According to r2SCAN meta-GGA, Sc2Zr6C7 [Fm-3m] has a volume of 13.8 Å³/atom.

At the r2SCAN meta-GGA level, AlZr3Si2Se3 [Pmmn] shows a volume of 18.9 Å³/atom.